DFT results

## (01-15)-oriented rhombohedral Sr3N2 surface in R-3c, #167
r²SCAN results
γ_surf: 0.79 J/m²

## Co2TiIn in Fm-3m, (331) surface
r²SCAN results
γ_surf: 2.24 J/m²

## (10-3)-oriented monoclinic HfSe2S surface in P2_1/m, #11
r2SCAN+rVV10 results
remark: perhaps lowered by a distortion
γ_surf: 0.27 J/m²

## (101)-oriented tetragonal Cs9TaAs8I6 surface in P4, #75
r2SCAN+rVV10 results
γ_surf: 0.19 J/m²

## (110)-oriented orthorhombic Sm2CrNiSi4 surface in Pmmn, #59
r²SCAN results
γ_surf: 1.56 J/m²

## BiGaO3 in R3c, (01-12) surface
r²SCAN results
γ_surf: 0.75 J/m²

## (10-10)-oriented hexagonal ScZr2O3 surface in P-62m, #189
r²SCAN results
γ_surf: 1.78 J/m²

## RbBC8 in P-62m, (20-21) surface
r2SCAN+rVV10 results
γ_surf: 1.88 J/m²